Calculated properties

1. reactant complex of the gas-phase abstraction Ru(EtCp)(dmpd) + F → Ru(CH3C(CH2)CHC(CH2)CH2)(EtCp) + HF, doublet; dmpd: 2,4-dimethylpentadienyl: r²SCAN-D4//ωB97X-D3(BJ) (remark: not checked against measurements) enthalpy change from the free reactants at 298 K -254.5 kJ mol⁻¹
2. pre-reactive complex for the protonolysis reaction SiCl(CH3)2(OH) + H2O → SiCl(CH3)(OH)2 + CH4 in the gas phase, total electron spin 0: r²SCAN-D4//ωB97X-D3(BJ) (remark: not checked against measurements) enthalpy change from the free reactants at 298 K -28.9 kJ mol⁻¹
3. ligand-transfer intermediate in the gas-phase reaction WHF5 + BH3 → WH2F4 + BH2F, singlet state, old and new bonds both present: r²SCAN-D4//ωB97X-D3(BJ) (remark: not checked against measurements) enthalpy change from the free reactants at 298 K -108.6 kJ mol⁻¹
4. the reactant complex of the gas-phase oxidative addition Mo(C6H6)(CO)2 + HI → MoH(C6H6)I(CO)2, singlet: PBE0-D3(BJ)//ωB97X-D3(BJ) (remark: not checked against measurements) enthalpy change from the free reactants at 298 K -88.5 kJ mol⁻¹
5. pre-reactive complex for the protonolysis reaction W(NH2)2F4 + NH3 → W(NH2)3F3 + HF in the gas phase, total electron spin 0: PW6B95-D3(BJ)//ωB97X-D3(BJ) (remark: not checked against measurements) enthalpy change from the free reactants at 298 K -58.9 kJ mol⁻¹
6. reactant complex of the gas-phase reaction MoH2Cp2 + Si(OCH3)(OSiH3)3 → MoH(OSi(OSiH3)3)Cp2 + CH4, singlet; second reactant: a molecular model of a methoxy group; surface modeled: silica: PBE0-D3(BJ)//ωB97X-D3(BJ) (remark: not checked against measurements) enthalpy change from the free reactants at 298 K -30.5 kJ mol⁻¹
7. reactant complex of the gas-phase protolysis Co(tmeda)Cl2 + (CH3)2NNH2 → Co(CH3N(CH3)NH)(tmeda)Cl + HCl, quartet; tmeda: tetramethylethylenediamine: r²SCAN-D4//ωB97X-D3(BJ) (remark: not checked against measurements) enthalpy change from the free reactants at 298 K -60.6 kJ mol⁻¹
8. intermediate of the gas-phase reaction Hf(CH3)2Cp2 + HOSiH2OSiH2OH → Hf(OSiH2OSiH2OH)(CH3)2Cp + CpH, singlet, whose only reacting bonds are the old H-O and the new H-C; path: direct proton transfer from the second OH; second reactant: a molecular model of a pair of neighbouring silanols; surface modeled: silica: PBE0-D3(BJ)//ωB97X-D3(BJ) (remark: not checked against measurements) enthalpy change from the free reactants at 298 K -36.4 kJ mol⁻¹
9. ligand-transfer intermediate in the gas-phase reaction Nb(CH3O)5 + AlCl3 → Nb(CH3O)4Cl + Al(CH3O)Cl2, singlet state, old and new bonds both present: r²SCAN-D4//ωB97X-D3(BJ) (remark: not checked against measurements) enthalpy change from the free reactants at 298 K -206.4 kJ mol⁻¹
10. product complex of the gas-phase ligand exchange Ir(cod)Cp + Al(CH3)3 → Ir(CH3)(cod) + Al(CH3)2Cp, singlet; cod: 1,5-cyclooctadiene: r²SCAN-D4//ωB97X-D3(BJ) (remark: not checked against measurements) enthalpy change from the free reactants at 298 K -11.8 kJ mol⁻¹
11. the reactant complex of the gas-phase protolysis Ti(CH3)Cl3 + HCOOH → Ti(HCOO)(CH3)Cl2 + HCl, singlet: PBE0-D3(BJ)//ωB97X-D3(BJ) (remark: not checked against measurements) enthalpy change from the free reactants at 298 K -40.7 kJ mol⁻¹
12. encounter complex for gas-phase conversion of Pt(CH3)Cl(CO)2 and Al(CH3)3 into Pt(CH3)2(CO)2 and Al(CH3)2Cl by ligand exchange, total electron spin 0: ωB97M-V//ωB97X-D3(BJ) (remark: not checked against measurements) enthalpy change from the free reactants at 298 K -55.8 kJ mol⁻¹
13. the reactant complex of the gas-phase protolysis ReCl5 + HN(CH3)2 → Re(N(CH3)2)Cl4 + HCl, triplet: r²SCAN-D4//ωB97X-D3(BJ) (ωB97X-V for some structures) (remark: not checked against measurements; strong spin-orbit coupling is left out) enthalpy change from the free reactants at 298 K -128.7 kJ mol⁻¹
14. the reactant complex of the gas-phase reaction HfCp2Cl2 + Si(NH2)4 → Hf(NH2)Cp2Cl + SiCl(NH2)3, singlet; second reactant: a molecular model of an amino group; surface modeled: silicon nitride: ωB97M-V//ωB97X-D3(BJ) (remark: not checked against measurements) enthalpy change from the free reactants at 298 K -31.9 kJ mol⁻¹
15. pre-reactive complex for the protonolysis reaction Ru(NH2)Cl3 + NH3 → Ru(NH2)2Cl2 + HCl in the gas phase, total electron spin 0: PW6B95-D3(BJ)//ωB97X-D3(BJ) (remark: not checked against measurements) enthalpy change from the free reactants at 298 K -126.2 kJ mol⁻¹
16. the product complex of the gas-phase protolysis Rh(hfac)(CO)2 + HI → RhI(CO)2 + Hhfac, singlet; Hhfac: hexafluoroacetylacetone (enol), hfac: hexafluoroacetylacetonate: r²SCAN-D4//ωB97X-D3(BJ) (remark: not checked against measurements) enthalpy change from the free reactants at 298 K -30.2 kJ mol⁻¹